Simulation summary

Cd6SSeTe4 in Cm, no. 8 by SevenNet-0 (machine-learned potential) => transverse speed of sound in a polycrystal 1.384 km/s, elastic Debye temperature 144.4 K
Bi2S2Se in Immm, no. 71 by GGA-PBEsol => transverse speed of sound in a polycrystal 1.411 km/s, elastic Debye temperature 153.0 K
GeMgPdSnSr in C2221, no. 20 by PET-OMat-S (machine-learned potential) => transverse speed of sound in a polycrystal 2.095 km/s, elastic Debye temperature 243.1 K
IrNi2 in P-6m2, no. 187 by GGA-PBEsol => transverse speed of sound in a polycrystal 2.638 km/s, elastic Debye temperature 385.6 K